Calculated properties

diamond cubic elemental silicon (Fd3̄m, no. 227), Feᵢ center, global-minimum configuration found for each charge state
functional: r2SCAN
elastic dipole P at charge 0, with Pij = P δij (positive for expansion of the host): 0.1 eV

MgO (Fm-3m), Pt on Mg's site, in its lowest form at each charge
functional: HSE06
remark: not checked against measurements
elastic dipole P at charge +2, Fermi level at the valence band maximum, with Pij = P δij (positive for expansion of the host): 5.0 eV

B2 NiAl (Pm-3m), Mg on Ni's site
functional: PBEsol
remark: not checked against measurements
elastic dipole P, with Pij = P δij (positive for expansion of the host): 10.0 eV

rock-salt titanium(IV) carbide (Fm3̄m, no. 225), Co(Ti) center
functional: r2SCAN
remark: not checked against measurements
elastic dipole P, with Pij = P δij (positive for expansion of the host): -6.2 eV

diamond-cubic germanium (Fd3̄m, no. 227), Mnᵢ center, in the lowest-lying minimum on its diffusion path
functional: PBEsol
remark: the same calculation in r2SCAN missed its lab check
elastic dipole P at charge +2, Fermi level at the valence band maximum, with Pij = P δij (positive for expansion of the host): 5.7 eV

wolfram (Im3̄m, no. 229), Y(W) center
functional: r2SCAN
remark: the same calculation in PBEsol missed its lab check
elastic dipole P, with Pij = P δij (positive for expansion of the host): 13.6 eV

zinc-blende GaAs (F-43m), Si on As's site, in its lowest form at each charge
functional: DD-r2SCAN
elastic dipole P at charge -1, Fermi level at the valence band maximum, with Pij = P δij (positive for expansion of the host): -0.3 eV

nickel disilicide (Fm3̄m, no. 225), Ag(Ni) center
functional: RPBE
remark: not checked against measurements
elastic dipole P, with Pij = P δij (positive for expansion of the host): 13.6 eV